Simulation summary

When ZnHg2Cd2S5 (space group Imm2, orthorhombic) is calculated with revPBE+D3, the formation energy is -0.6 eV/atom.
When B2 RuSi is calculated with rSCAN, the electronic density of states near the Fermi level (within about 0.4 eV) is 0.131 states/eV per atom.
We ran PW91 on a film, in (110) orientation, of MgTe (around 12 angstroms thick, outermost tellurium swapped out for selenium) and found that its conduction band minimum below the vacuum level is 4.0 eV.
When neutral Cu on the Ru site (Cu_Ru) in Al4CuRu (space group R-3m, rhombohedral) (24-atom simulation cell, with respect to the elemental phases) is calculated with PET-MAD-S 1.6 (machine-learned potential), the defect formation enthalpy ΔHf is 0.6 eV.
We ran PBE+D3(BJ) on a freestanding sheet of PbO (space group Pmn2_1, orthorhombic) (thickness of 4 layers) and found that its cleavage energy Ecl is 0.4 J/m2.
When MnIrBr6 (space group C2/c) is calculated with vdW-DF-cx, the formation energy is -0.8 eV/atom.
We ran PET-OMat-S (machine-learned potential) on a neutral missing Te atom (v_Te) (next to 2 Li, 3 Ta and 7 Te) in Ta2AgLiTe6 (space group C2/m, monoclinic) (30-atom simulation cell, with respect to the elemental phases) and found that its defect formation enthalpy ΔHf is 1.1 eV.
When TiZr2HfS4O4 (space group C2, monoclinic) is calculated with GGA-PBEsol, the hole effective mass (harmonic mean over directions) is 0.328 mₑ.
When InCuRuCr (space group P4mm, tetragonal) is calculated with PET-OMat-S (machine-learned potential) (remark: not the ground state), the atomic volume is 15 A^3/atom.
When the (11-20) surface of CSi3 (space group R3m) (6.6 Å film) is calculated with GGA-PBEsol, the electronic density of states near the Fermi level (within about 0.2 eV) is 0.335 states/eV per atom.
We ran r²SCAN on AlScIn4As4N2 (space group P3m1, trigonal) and found that its electronic density of states near the Fermi level (within about 0.4 eV) is 0.077 states/eV per atom and its energy of mixing ΔE_mix (reference states: In4ScAlN6 and In4ScAlAs6, both in space group P3m1) is 180.2 meV/atom.
When the (11-20) surface plane of GaInAs2 (space group P3m1, trigonal) (8.4 Å thick) is calculated with PBE+D3, the conduction band minimum below the vacuum level is 4.0 eV.
When neutral Zn on the Cd site (Zn_Cd) in ZnHgCdTe3 (space group Imm2, orthorhombic) (30-atom simulation cell, with respect to the elemental phases) is calculated with GGA-PBE, the defect formation enthalpy ΔHf is 0.0 eV.
We ran PW91 on Hg substituting for In in In2S3 (space group R-3c) (1 in 12) (remark: doubtful: it includes the strain energy of another functional's geometry) and found that its substitution energy is 1.9 eV.
When a neutral missing Al atom (v_Al) (next to 6 Al, 3 Co, 1 Ni and 4 Ru) in Al6Ni2CoRu3 (space group P-3m1, trigonal) (supercell of 36 atoms) is calculated with GGA-PBEsol, the electronic density of states near the Fermi level (within about 0.4 eV) is 0.371 states/eV per atom.
When Mo substituting for Ti in TiNbH4 (space group R-3m) (1 in 4) is calculated with GGA-PBE (remark: doubtful: it includes the strain energy of another functional's geometry), the substitution energy is 1.5 eV.
We ran LDA+U on a Ga-on-Ti substitution (Ga_Ti) in TiHfO4 (space group P2_12_12, orthorhombic) (1 of 4 replaced) and found that its total magnetic moment per cell is 0.973 μB and its largest local spin magnetic moment μ_spin is 0.170 μB.
When HgPtPdTe3 (space group C2/m, monoclinic) is calculated with PET-OMat-S (machine-learned potential), the formation energy is -0.4 eV/atom.
When the (001) surface plane of FeSi-type SnRh (5.1 Å thick) is calculated with GGA-PBEsol, the WF is 4.5 eV.
We ran GGA-PBEsol on NaLi3ScNbN4 (space group Pm) (remark: doubtful) and found that its hole effective mass (harmonic mean over directions) is 0.660 mₑ.
When a neutral missing As atom (v_As) (5-fold site) in TaAs2 (space group C2/m, monoclinic) (36-atom host supercell, As-rich regime) is calculated with GGA-PBEsol, the defect formation enthalpy ΔHf is 3.2 eV.
We ran r²SCAN on shandite-type Ni3Sn2S2 (space group R-3m) (remark: doubtful) and found that its electronic density of states near the Fermi level (within about 0.4 eV) is 0.446 states/eV per atom.
We ran r2SCAN+rVV10 on a freestanding sheet of GeBi2Te4 (space group R-3m, rhombohedral) (thickness of 2 layers) and found that its VBM depth below vacuum is 5.1 eV.
When an In-on-Si substitution (In_Si) (site 4 of 4) in PdNi3Si4 (space group Pm, monoclinic) (25% In doping) is calculated with GGA-PBE, the electronic density of states near the Fermi level (within about 0.4 eV) is 0.315 states/eV per atom.